free-standing (0001) film of 4 cation layers cut from hexagonal (P-3m1) La2O3, (2×2) cell, 3 × (O replaced by 2 F) on each face per 53 Å² cell, indexed on a 3.9 × 3.9 × 6.1 Å cell by LDA on r²SCAN+rVV10 geometries (remark: not checked against measurements; the film left that phase as it relaxed, and what it became depends on the search; the phase may yet survive in DFT) -> surface excess energy per unit area, averaged over the top and bottom surfaces and referenced to the crystal and free HF and H2O at 0 K -1.758 J/m², energy relative to the bulk hexagonal (P-3m1) phase and free HF and H2O at 0 K -732.8 meV per cation, reaction energy relative to the bare film per O replaced by 2 F, consuming HF and releasing H2O (negative if favorable) -3.029 eV, absolute electrostatic potential energy difference between the vacuum regions on either side of the slab 0.00 eV
unsupported (011) thin film of polar orthorhombic HfO2 (space group Pmn21) with a thickness of 5 metal-atom layers, indexing cell 3.4 Å × 5.1 Å × 3.8 Å, O-to-NH substitution density of 2 per 43 Å² per side by r²SCAN on r²SCAN+rVV10 geometries (remark: not checked against measurements; includes the effect of the field from its faces' net charge; it may have no barrier to the lower form; only metastable) -> surface excess energy per unit area, averaged over the top and bottom surfaces and referenced to the crystal and free NH3 and H2O at 0 K 2.437 J/m², E_form referenced to monoclinic P21/c bulk and free molecular NH3 and H2O at 0 K 785.9 meV per cation